First-principles data

1. TaScPb2O6 (space group P4/mmm), at 8 GPa: GLLB-SC (remark: doubtful) hole eff. mass (directional harmonic avg.) 0.610 m₀
2. beta-ZnNi (space group Pm-3m): r2SCAN N(E) within ~0.2 eV of EF 0.583 states/eV per atom, average Fermi velocity 4.447 10⁵ m/s
3. SnSi5C6 (space group P3m1), at 4.5 GPa: GFN1-xTB (tight binding) computed min. direct gap 2.656 eV
4. K2Na2OI2 (space group I4/mmm), +3.6% shear strain between [100] and [001]: PBEsol computed energy band gap 1.43 eV
5. ScGaN2 (space group R-3m), +0.5% biaxial strain in the (10-10) plane: GW (G0W0@PBE) computed min. direct gap 3.663 eV
6. rock-salt ZnO (space group Fm-3m), +1.5% shear strain between [110] and [001]: PBE energy relative to the unstrained structure 0.579 meV/atom, shear stress 1.224 GPa
7. Ba2BiTaO6 (space group R-3): PBEsol ΔEf -2.62 eV per atom
8. RuO2 (space group Fm-3m), at 6 GPa: PBEsol cell length a 4.741 Å, density 8.295 g/cc, average nearest-neighbor distance 2.053 Å, ⟨dNN⟩ (Ru site, 8-fold coordination) 2.053 Å [experimental value: RuO2 (tetragonal, P42/mnm) at ambient pressure: density = 6.97 g/cm³ (relative density)]
9. GeSiO4 (space group Cmmm), +1.5% shear strain between [001] and [010]: r2SCAN (remark: without LO-TO splitting) ω_max(Γ) 906 1/cm
10. V6Na3N11 (space group P4bm), ε_[100] = -2%, uniaxial: r2SCAN me* 1.73 m₀
11. Fe3V7B8 (space group P6/mmm): PBE computed band gap on the k-point mesh, which may exceed the true gap (0 if below 0.1 eV) 0.00 eV
12. NiCu (space group P4/mmm): PBE (remark: doubtful: it includes the strain energy of another functional's geometry) ΔEf 0.03 eV per atom